- orthorhombic K7 Na1 O4 [Imm2, #44]: optB88-vdW mixing energy relative to K₂O and Na₂O in the P42/mnm structure 9.077 meV atom⁻¹